DFT results

Calculations on the initial uptake of MoOCl4 with no inhibitor on clean Mo(110) vs. methylated amorphous SiO2 as a proxy for SiOCH, with Si-CH3 and OH densities of 2.8 and 1.4 nm⁻² (precursor partial pressure 10 Pa) with transition-state theory on optB88-vdW//r2SCAN+rVV10 (no better than guessing on published processes) (remark: r2SCAN+rVV10 missed its lab check on sticking probabilities; first steps on ideal surfaces, not a film's selectivity; one patch of a glass that a learned potential made; the slab may have a lower form; this approach missed its lab check on selectivity; uptake on Mo(110) may be too high) yield a log10 of the uptake selectivity for Mo(110) over SiOCH (ratio of rates) at 250 °C of 2.8, a log10 of the uptake selectivity for Mo(110) over SiOCH (ratio of rates) at 400 °C of 3.2 and a log10 of the uptake selectivity for Mo(110) over SiOCH (ratio of rates) at 550 °C of 3.5.